DFT results

* AgScInAl [Pmmm]: WC density of states N(E) averaged over approximately EF ± 0.2 eV 0.536 states/eV per atom, mean magnitude of the group velocity on the Fermi surface 6.062 10⁵ m/s
* CdPbSe₂ [No. 123], in the unit cell of PbHgSe₂: optB88-vdW density of states N(E) averaged over approximately EF ± 0.2 eV 0.330 states/eV per atom
* Li3ScBi2 [P-3m1]: rev-vdW-DF2 density of states N(E) averaged over approximately EF ± 0.2 eV 0.167 states/eV per atom
* Cu₅AuPt₄ [No. 123]: DFT (PBEsol) density of states N(E) averaged over approximately EF ± 0.2 eV 0.710 states/eV per atom